Simulation summary

dielectric-dependent range-separated hybrid r2SCAN gives a vacancy on the W sublattice paired with a neighbouring H adatom in free-standing monolayer 2H-WSe<sub>2</sub> (remark: such values missed their lab check) a donor level (+1/0) above E<sub>v</sub> of 0.50 eV, a donor level (+1/0) below E<sub>c</sub> of 2.08 eV, a charge-state transition energy E(+1/0) on the absolute vacuum scale of -5.27 eV, an acceptor level (0/−1) above E<sub>v</sub> of 1.40 eV, an acceptor level (0/−1) below E<sub>c</sub> of 1.18 eV and a charge-state transition energy E(0/-1) on the absolute vacuum scale of -4.37 eV.
transition-state theory on HSE06-D3(BJ)//r2SCAN+rVV10 predicts that the reaction O-H* + Ru(EtCp)(dmpd) → O-Ru(EtCp)* + Hdmpd (Ru(EtCp)(dmpd) = (2,4-dimethylpentadienyl)(ethylcyclopentadienyl)ruthenium) at a full inhibitor layer of acetic acid (bound by AcOH + OH* → C2H3O2* + H2O; 3.4 per nm²), less one molecule per cell, on amorphous SiO2 with 4.1 OH per nm² (1.45 nm² cell, gas at 10 Pa) (remark: not checked against measurements; one patch of a glass that a learned potential made; the slab has a lower form; with estimated vibrations) has an Arrhenius activation energy E<sub>a</sub> with the adsorbed state as initial state, T = 250 °C of 1.51 eV, a base-10 logarithm of the unimolecular rate constant from the adsorbed state in s⁻¹ at 250 °C of -1.0, a log10(k<sub>rev</sub>/s⁻¹) at 250 °C of 4.5, an Arrhenius desorption energy E<sub>des</sub> of the gaseous product, T = 250 °C of 1.14 eV, a base-10 logarithm of the product desorption rate constant in s⁻¹ at 250 °C of 8.7 and a log10 of the reactive sticking probability at 250 °C of -12.7.
HSE06 on r2SCAN geometries gives an O atom (bonded to 2 In and 1 Ga; 2.63 Å from the defect) at an O vacancy (charge +2; the missing O was bonded to 4 In; nearest metals In at 2.2 Å, In at 2.4 Å, In at 2.4 Å, In at 2.4 Å and Zn at 3.6 Å) in amorphous phase of In-Ga-Zn-O with 5:1:3 cation stoichiometry (remark: such values missed their lab check; a learned potential made the glass) a nuclear quadrupole coupling constant C_Q of ¹⁷O of 5.91 MHz.
PBEsol ΔSCF on HSE06 geometries predicts that a Si atom (bonded to 3 O at 1.63 to 1.64 Å and 1 Si at 2.43 Å; 1.4 Å into the amorphous SiO2 from the interface) in a stack of SiO<sub>2</sub>/Si(001) interface at a compressive biaxial strain of 1.5% (remark: atoms' shifts narrowly missed their lab check; one small model of the interface; the frozen core made Si's shifts 12% too large in test molecules; includes this model's interface dipole) has a Si 2p binding energy shift relative to the average inside the Si layer of 2.85 eV, an initial-state ΔBE(Si 2p) vs. mean line in the Si interior of 1.68 eV and a Si 2p final-state shift vs. the mean BE inside the Si layer of 1.17 eV.
harmonic transition-state theory on RPBE//rev-vdW-DF2 gives CH<sub>2</sub>CHCHC* dissociation to CHCHCHC* + H* at the (10-11) surface of ruthenium a log10(k<sub>1</sub>/s⁻¹), forward step, T = 200 °C of 9.9, a log10(k<sub>1</sub>/s⁻¹), forward step, T = 300 °C of 10.5, a log10(k<sub>1</sub>/s⁻¹), forward step, T = 400 °C of 10.9 and a log10 of the reverse rate constant in s⁻¹ at 300 °C, per site at unit coverages of 6.4.
r2SCAN predicts that Sb substituting for Cu at the Σ5 (210)[001] symmetric tilt grain boundary in fcc Cu (one Sb atom per 0.14 nm² of boundary, pulled along its normal at 0 K with the lateral lattice held, 30-site bicrystal 3.6 Å across at its narrowest with boundaries 12 Å apart, strain counted from the clean bicrystal's length) has a distance between the Cu-Cu neighbours that the load stretches most (at 0% strain) of 2.43 Å and a maximum void radius (center to nearest nucleus) at 0% strain of 2.2 angstrom.
r2SCAN+rVV10 gives the reaction [C4H7O2]* + HfCl4 → Cl* + [C4H7O2]HfCl3 at a full inhibitor layer of butanoic acid (bound by nPrCOOH + NH2* → C4H7O2* + NH3; 4.3 per nm²) on a-Si<sub>3</sub>N<sub>4</sub> surface bearing 4.3 NH<sub>2</sub> groups and 4.3 NH groups per nm² (1.16 nm² cell) (remark: not checked against measurements; its edge-sharing tetrahedra may be unusually reactive; one patch of a glass that a learned potential made; the slab has a lower form) a final-state energy with products adsorbed, relative to reactants at infinite separation of 0.42 eV.
LDA predicts that antipolar orthorhombic (Pbca) HfO2 with Y on 3.12% of the cation sites, Gd on 3.12% of the cation sites and compensating vacancies on 1.56% of the O sites (stress-free, one quasi-random Hf30YGdO63 cell) (remark: not checked against measurements) has a relative energy (polar Pca2_1 phase = 0) of -13.4 meV per formula unit.
r2SCAN+rVV10//rev-vdW-DF2 gives the reaction WOCl4(g) + 4 SiH2Cl2(g) → WSi2(s) + SiCl4(g) + SiCl3OH(g) + H2(g) + 5 HCl(g) (remark: this method missed its lab check, putting depositions too far uphill) a ΔE<sub>el</sub> for the reaction of -0.30 eV, a ΔG at 200 °C with each gas at 1 bar of -1.80 eV, a ΔG at 300 °C with each gas at 1 bar of -2.10 eV and a ΔG at 400 °C with each gas at 1 bar of -2.41 eV.
HSE06 on r2SCAN geometries gives an O atom (bonded to 3 In and 1 Ga; 3.11 Å from the defect) at an O vacancy holding one H (charge +1; as H on metal; the missing O was bonded to 2 In and 1 Ga; nearest metals In at 2.0 Å, Ga at 2.0 Å, In at 2.1 Å, Ga at 3.0 Å and In at 3.5 Å) in amorphous InGaZnO4 of low density (5.24 g/cm³) (remark: such values missed their lab check; a learned potential made the glass) a nuclear quadrupole coupling constant C_Q of ¹⁷O of 3.92 MHz.
transition-state theory on optB88-vdW//r2SCAN+rVV10 gives the reaction MoCl5 → MoCl4* + Cl* at a full inhibitor layer of C6H6 (bound by C6H6 → C6H5* + ½ H2; 2.7 per nm²) on bare W(110) (1.48 nm² cell, gas at 10 Pa) (remark: not checked against measurements; each molecule is taken to wait as the bound ion; from a constrained structure, not a true saddle; the inhibitors move aside, over an unknown barrier; the rate leaves out the wait in a deeper state, so may be far too fast; the top may be a constrained point on the way into the layer; with estimated vibrations) a log10(k<sub>rev</sub>/s⁻¹) at 400 °C of -1.6.
r2SCAN gives yttrium at the gallium position in gallium aluminum nitride GaAl<sub>7</sub>N<sub>8</sub> (No. 8) (an ordered alloy) a d<sub>min</sub>(Y–N), q = +1 of 2.14 angstrom, a displacement of Y from the lattice site in charge state +1 of 0.17 angstrom, a d<sub>min</sub>(Y–N), q = 0 of 2.17 angstrom and a displacement of Y from the lattice site in charge state 0 of 0.05 angstrom.
ωB97M-V//ωB97X-D3(BJ) predicts that gaseous MoCl4Br (name: bromotetrachloromolybdenum) has a Mo 4d contribution to the orbital occupied by the extra electron at the optimized anion geometry of 63 %, a Cl 3p contribution to the orbital occupied by the extra electron at the optimized anion geometry of 22 %, a Br 4p contribution to the orbital occupied by the extra electron at the optimized anion geometry of 12 % and an rms radius of the added electron's orbital at the anion equilibrium geometry of 1.8 angstrom.
r2SCAN-D4//PBE0-D3(BJ) gives the gas-phase reaction BH2(CF3) → BH2 + CF3 (remark: not checked against measurements) a BDE at 298 K of 399.7 kJ/mol.
RPBE//rev-vdW-DF2 predicts that CHNH adsorbed on Al-terminated Al3Ta(110) (remark: the same calculation in rev-vdW-DF2 missed its lab check) has a ΔE<sub>form</sub> with CH<sub>4</sub>, NH<sub>3</sub> and H<sub>2</sub> gases as the energy reference of 1.94 eV.
optB88-vdW//rev-vdW-DF2 predicts that MoH2(cyclo[CCHCHCHCH])Cp adsorbed on Si-terminated tetragonal MoSi2(112) (remark: the same calculation in rev-vdW-DF2 missed its lab check) has a formation energy relative to Mo(s), CH<sub>4</sub>(g) and H<sub>2</sub>(g) of 9.80 eV.